DFT results

Task: estimate the DFT-HSE06 result for yttrium at the hafnium position neighboring interstitial hydrogen in monoclinic hafnium dioxide (ground-state configuration in each charge state) (remark: the pair may not be bound; not checked against measurements).
Answer: (0/2−) defect level above the top of the valence band 4.30 eV, d(E_T − E_V)/dp, 0/-2 level 9 meV/GPa and pressure coefficient of the energy separation from the (0/-2) level up to the CBM -8 meV/GPa

Task: estimate the DD-r2SCAN result for N on O's site in rutile SnO2 (P42/mnm) (net spin 2 μB at charge +3 and 1 μB at charge +2) (remark: it has rearranged away from the named sites; one charge is never the lowest (negative U)).
Answer: (3+/2+) defect level above the top of the valence band 1.30 eV and (3+/2+) defect level below the bottom of the conduction band 2.69 eV

Task: estimate the DFT-r2SCAN result for vanadium (V, which isn't a vacancy) on Si's site next to interstitial H in 4H-SiC (P63mc) (in its lowest form at each charge) (remark: not checked against measurements).
Answer: (+/0) defect level above the top of the valence band 1.06 eV, d(E_T − E_V)/dp, +1/0 level 4 meV/GPa and pressure coefficient of the energy separation from the (+1/0) level up to the CBM -1 meV/GPa

Q: What does HISS give for silicon at the hafnium position in hafnium zirconate (No. 7) (spin magnetic moments of 0 and 1 μB in charge states 0 and -1, respectively, metastable in charge state -1) (remark: it has rearranged away from the named sites; this method missed its lab check)?
A: The (0/−) defect level above the top of the valence band is 5.92 eV and the (0/−) defect level below the bottom of the conduction band is 0.58 eV.

Q: What does DD-r2SCAN give for C on O's site in hexagonal La2O3 (P-3m1) (net spin 0 μB at charge +6 and 1 μB at charge +5, in a metastable form at charge +6) (remark: one charge is never the lowest (negative U); an unsure charge correction)?
A: The (6+/5+) defect level above the top of the valence band is 3.21 eV and the (6+/5+) defect level below the bottom of the conduction band is 2.82 eV.

Q: What does HSE06 + a hydrogenic model with r2SCAN's band mass give for gallium at the cadmium position in cadmium(II) telluride (remark: spin-orbit coupling matters here, and is left out; this method missed its lab check)?
A: The (+/0) defect level above the top of the valence band is 1.56 eV and the (+/0) defect level below the bottom of the conduction band is 0.01 eV.
In the lab, CdTe (F-43m) shows a defect level below the conduction band of 13.83 meV (for Ga, donor, Cd site, photoluminescence).

Task: estimate the DD-RSH-CAM result for palladium at the tantalum position in tritantalum pentanitride (No. 63) (Wyckoff 4c, CN = 6 (N), d_avg = 2.08 Å) (remark: less sure for a partly filled d or f shell).
Answer: (3+/2−) defect level above the top of the valence band 1.50 eV and (3+/2−) defect level below the bottom of the conduction band 0.81 eV

Task: estimate the DD-RSH-CAM result for scandium at the tungsten position in tungstic oxide (No. 14) (remark: less sure for a partly filled d or f shell; a charge may not be stable).
Answer: (2+/+) defect level above the top of the valence band 1.61 eV, (2+/+) defect level below the bottom of the conduction band 2.25 eV, (+/0) defect level above the top of the valence band 1.61 eV and (+/0) defect level below the bottom of the conduction band 2.25 eV